gas-phase dissociative ionization e⁻ + TiF4(NCMe) → TiF4 + MeCN⁺ + 2 e⁻, NCMe: acetonitrile; B2GP-PLYP-D3(BJ)//ωB97X-D3(BJ) (remark: not checked against measurements); thermochemical threshold at 0 K 12.61 eV
gaseous dichlorobis(cyclopentadienyl)zirconium (ZrCp2Cl2), Zr atom (bonded to 2 Cl and 10 C), isolated, in vacuum; r2SCAN on r2SCAN+rVV10 geometries; Bader atomic charge q(Zr) in the electronic ground state 2.17 e; Bader atomic charge q(Zr) in the core-hole final state, hole charge counted 1.99 e
gaseous WCl2Br⁻, quintet, anion of: bromodichlorotungsten; ωB97X-D3(BJ); shortest central atom–ligand distance d(W–Cl) 2.357 angstrom; longest center-to-ligand W–Cl distance 2.372 angstrom; W-Br internuclear distance 2.520 angstrom; minimum Br-W-Cl angle 93 deg; widest Br–W–Cl angle 136 deg; Cl–W–Cl angle 132 deg
surface reaction NH3* + F* → NH2* + HF* on the Si-terminated CoSi2(111) surface; rev-vdW-DF2 (remark: not checked against measurements); reaction energy E_rxn, non-interacting separate adsorbates 0.87 eV